1. LaAlO3 (R-3): HSE03 computed band gap Eg 5.49 eV [measured: LaAlO3 (perovskite): band gap 5.6 eV (d-state bandgap)]
2. AlCoNiTi (#99): r²SCAN net magnetic moment μ 0.32 μ_B/atom